Simulation summary

Calculations on holes in γ-MoC (P-6m2, hexagonal) with r²SCAN + spin-orbit coupling (remark: The undoped crystal's own electrons and holes change the coefficient by 10 μV/K or more up to 10²¹ per cm³ at 300 K, up to 10²¹ at 600 K and up to 10²¹ at 900 K, and the second set's often at heavier doping and lower temperature too. Those values hang on the overlap, and on giving electrons and holes the same relaxation time. r2SCAN can close a real gap. HSE06 gives these bands no gap) yield a max. power factor/τ (T = 300 K) of 1.4 ×10¹⁰ W/(m K² s), a max. power factor/τ (T = 600 K) of 5.5 ×10¹⁰ W/(m K² s) and a max. power factor/τ (T = 900 K) of 13 ×10¹⁰ W/(m K² s). With r²SCAN + spin-orbit coupling, we obtain for conduction-band electrons in vacancy-ordered double perovskite Cs₂PtBr₆ a thermopower at 900 K for a doping level of 1e+18 cm⁻³ of -656 μV K⁻¹, a thermopower at 900 K for a doping level of 1e+19 cm⁻³ of -460 μV K⁻¹, a thermopower at 900 K for a doping level of 1e+20 cm⁻³ of -265 μV K⁻¹ and a thermopower at 900 K for a doping level of 1e+21 cm⁻³ of -91 μV K⁻¹.